DFT-r2SCAN run on CuKSc₂Se₄ (#160) finished: energy of formation = -1.57 eV/atom
r2SCAN+rVV10 run on AsS₄Tl₅ (#8) finished: energy of formation = -0.36 eV/atom
DFT-HSE06 run on Na2LuAuCl6 (P21/c) finished: calculated least direct gap = 5.12 eV
DFT-r2SCAN run on MnSnS2 (Pmmn) finished: volume = 24.8 Å³/atom
DFT-PBE run on CoNiSi (#189) finished: shear modulus = 88 GPa, Young's modulus = 232 GPa
optB86b-vdW run on BrHg₈I (#160) finished: density = 10.12 g/cm³, energy above competing phases = 59 meV/atom, states at Fermi level = 0.09 per eV per atom
r2SCAN+rVV10 run on N₂Rb₂Ti (#72) finished: density = 4.05 g/cm³, energy above competing phases = 37 meV/atom, cohesive energy = 4.08 eV/atom
DFT-r2SCAN run on Li₂O₂Pb (#11) finished: density = 6.11 g/cm³, energy above competing phases = 33 meV/atom, cohesive energy = 3.99 eV/atom